Calculated properties

Crystal & Space group & Case & Method & Result \\
\hline
Ag$_4$AsSbSr & R3m, No. 160 & Si substitutional on As, 1 out of 4 & PBEsol & length of lattice vector a 4.586 Å; c-axis lattice parameter 24.58 Å; average bond length at the dopant site (4 nearest neighbors) 2.597 Å; per-atom volume change ΔV/V$_0$ 0.025 % \\
Al$_2$Si$_2$Sr & P$\bar{3}$m1, No. 164 & Y substitutional on Sr, 1 out of 6 & PBE & length of lattice vector a 4.211 Å; c-axis lattice parameter 7.248 Å; average bond length at the dopant site (6 nearest neighbors) 3.048 Å; per-atom volume change ΔV/V$_0$ -2.308 % \\
Nb6AsP5 & C2 & Ti substituting for Nb (site 4 of 4), 1 in 30 & r2SCAN & length of lattice vector a 4.744 Å; lattice constant b 11.54 Å; c-axis lattice parameter 7.494 Å; average bond length at the dopant site (6 nearest neighbors) 2.530 Å; per-atom volume change ΔV/V$_0$ -0.125 % \\
AgLi$_3$ & P6$_3$/mmc, No. 194 & Cu substitutional on Li, 1 out of 18 & PBEsol & length of lattice vector a 5.627 Å; c-axis lattice parameter 4.603 Å; average bond length at the dopant site (12 nearest neighbors) 2.748 Å; per-atom volume change ΔV/V$_0$ -3.113 % \\
Mg$_2$SSe & R$\bar{3}$m, No. 166 & N substitutional on S, 1 out of 8 & PBEsol & length of lattice vector a 3.700 Å; c-axis lattice parameter 36.92 Å; average bond length at the dopant site (6 nearest neighbors) 2.252 Å; per-atom volume change ΔV/V$_0$ -2.781 % \\
GaIn$_3$Se$_3$Te & P3m1, No. 156 & Si substitutional on Ga, 1 out of 4 & PBE+D3(BJ) & length of lattice vector a 4.048 Å; c-axis lattice parameter 16.45 Å; average bond length at the dopant site (4 nearest neighbors) 2.447 Å; per-atom volume change ΔV/V$_0$ -0.056 % \\
AsB$_3$P$_2$ & I$\bar{4}$m2, No. 119 & - & PBEsol & length of lattice vector a 3.256 Å; c-axis lattice parameter 13.83 Å; mass per unit volume 3.836 g cm⁻³; mean NN distance 1.981 Å; As–neighbour distance averaged over the 4 closest atoms 2.041 Å \\
MoPTi & Pmn2$_1$, No. 31 & W substitutional on Mo (7-fold site), 12.5% W-doped & PBEsol & length of lattice vector a 3.301 Å; lattice constant b 6.510 Å; c-axis lattice parameter 7.822 Å; average bond length at the dopant site (7 nearest neighbors) 2.646 Å; per-atom volume change ΔV/V$_0$ -0.018 % \\